DFT results

We ran DFT-r2SCAN on AlPt2Ca (P4/mmm, tetragonal) and found that its average volume per atom is 17.0 Å³ per atom.
We ran DFT-PBEsol on PtCoSi (P4/nmm, tetragonal) (-1.5% strain applied along the [001] axis) and found that its DOS near E_F (about ±0.2 eV) is 0.783 states/eV per atom, its strain energy per atom is 1.776 meV atom⁻¹ and its σ_uniaxial (tensile > 0) is -3.073 GPa.